Computed values

Ti2VO6 in P42/mnm, (110) facet, terminated by 3 O over Ti4V2O6 / r2SCAN+U / outward relaxation of surface O atoms relative to the slab center -0.03 angstrom
SrBiSe2F in P4/nmm, (111) facet, terminated by half a plane of F over Se / r2SCAN+rVV10 / outward relaxation of surface F atoms relative to the slab center -0.25 angstrom
CaZnSi2O6 clinopyroxene, (010) facet, terminated by half a plane of O over Ca / r2SCAN meta-GGA / outward relaxation of surface O atoms relative to the slab center -0.01 angstrom
Sr3Ir4Sn4 in I-43m, (110) surface, ending in half a plane of Sr over Sn / r2SCAN meta-GGA / outward relaxation of surface Sr atoms relative to the slab center -0.15 angstrom
Pt2GaSn in P21/m, (001) facet, terminated by Sn over 2 Pt / r2SCAN meta-GGA / outward relaxation of surface Sn atoms relative to the slab center -0.05 angstrom
TeSe2 in C2/m, (001) surface, ending in half a plane of Te over Se / r2SCAN+rVV10 / outward relaxation of surface Te atoms relative to the slab center -0.28 angstrom
PbTe in Pm-3m, (211) surface, ending in PbTe over PbTe / r2SCAN+rVV10 / outward relaxation of surface Te atoms relative to the slab center -0.26 angstrom / outward relaxation of surface Pb atoms relative to the slab center 0.07 angstrom
Sr3MgRh3 in Cmcm, (001) facet, terminated by half a plane of SrRh over Sr / r2SCAN meta-GGA / outward relaxation of surface Sr atoms relative to the slab center 0.14 angstrom / outward relaxation of surface Rh atoms relative to the slab center -0.45 angstrom
Mg8IrAu2 in C2/m, (100) facet, terminated by MgAu over Mg / r2SCAN meta-GGA / outward relaxation of surface Au atoms relative to the slab center -0.25 angstrom / outward relaxation of surface Mg atoms relative to the slab center -0.23 angstrom
Ca2MgAl2Si3O12 in P-1, (100) facet, terminated by 2 O over MgAlO2 / r2SCAN meta-GGA / outward relaxation of surface O atoms relative to the slab center 0.03 angstrom
SrSnS2 in P21/c, (001) facet, terminated by S over Sn / r2SCAN+rVV10 / outward relaxation of surface S atoms relative to the slab center -0.12 angstrom
In6Bi in R-3, (10-10) facet, terminated by In over In and In / r2SCAN meta-GGA / outward relaxation of surface In atoms relative to the slab center -0.38 angstrom
A15 V3Sb in Pm-3n, (110) facet, terminated by half a plane of Sb over V / r2SCAN meta-GGA / outward relaxation of surface Sb atoms relative to the slab center 0.08 angstrom
carbon dioxide in P42/mnm, (100) facet, terminated by O over C / r2SCAN+rVV10 / outward relaxation of surface O atoms relative to the slab center 0.11 angstrom
B19 MoIr, (101) facet, terminated by Mo over Ir / r2SCAN meta-GGA / outward relaxation of surface Mo atoms relative to the slab center -0.25 angstrom
Hf2N in Pnnm, (100) surface, ending in Hf over N / r2SCAN meta-GGA / outward relaxation of surface Hf atoms relative to the slab center -0.22 angstrom